DFT results

## BaCa2Sb2 (P-3m1, #164)
Boltzmann equation in r²SCAN+rVV10 results
proportion of κL due to wave-like phonon tunnelling at 300 K (Boltzmann equation, r2SCAN): 1.24 %
anisotropy factor κ_lat(max)/κ_lat(min) at T = 300 K from the BTE with the r2SCAN meta-GGA: 1.11
smallest principal value of the lattice thermal conductivity tensor at 300 K from the Boltzmann transport equation with r²SCAN: 3.27 W m-1 K-1
mean relative phonon linewidth at 300 K (BTE, r2SCAN): 1.19 %
isotropically averaged lattice contribution to the thermal conductivity at 300 K (vdW-corrected r2SCAN): 3.39 W m-1 K-1

## Sc2TeS2 (P-3m1, #164)
Boltzmann equation in r²SCAN+rVV10 results
proportion of κL due to wave-like phonon tunnelling at 300 K (Boltzmann equation, r2SCAN): 9.00 %
anisotropy factor κ_lat(max)/κ_lat(min) at T = 300 K from the BTE with the r2SCAN meta-GGA: 1.28
smallest principal value of the lattice thermal conductivity tensor at 300 K from the Boltzmann transport equation with r²SCAN: 1.75 W m-1 K-1
mean relative phonon linewidth at 300 K (BTE, r2SCAN): 4.80 %
isotropically averaged lattice contribution to the thermal conductivity at 300 K (vdW-corrected r2SCAN): 1.91 W m-1 K-1

## columbite MgNb2O6
Boltzmann equation in r²SCAN results
proportion of κL due to wave-like phonon tunnelling at 300 K (Boltzmann equation, r2SCAN): 10.22 %
lattice thermal conductivity anisotropy κ_max/κ_min at 300 K (r2SCAN): 1.65
minimum over directions of the r2SCAN lattice thermal conductivity (LTC) at 300 K: 4.95 W m-1 K-1
mean relative phonon linewidth at 300 K (r2SCAN): 1.7 %
orientation-averaged phonon thermal conductivity at 300 K from r²SCAN Boltzmann transport calculations: 6.12 W m-1 K-1

## Cu2Ga2Te3S (C2)
Boltzmann equation in r²SCAN results
proportion of κL due to wave-like phonon tunnelling at 300 K (Boltzmann equation, r2SCAN): 0.92 %
anisotropy factor κ_lat(max)/κ_lat(min) at T = 300 K from the BTE with the r2SCAN meta-GGA: 1.07
smallest principal value of the lattice thermal conductivity tensor at 300 K from the Boltzmann transport equation with r²SCAN: 7.02 W m-1 K-1
mean relative phonon linewidth at 300 K (BTE, r2SCAN): 1.51 %
orientation-averaged phonon thermal conductivity at 300 K from r²SCAN Boltzmann transport calculations: 7.19 W m-1 K-1
r²SCAN κl,avg at T = 300 K and grain size d = 20 nm: 1.69 W m-1 K-1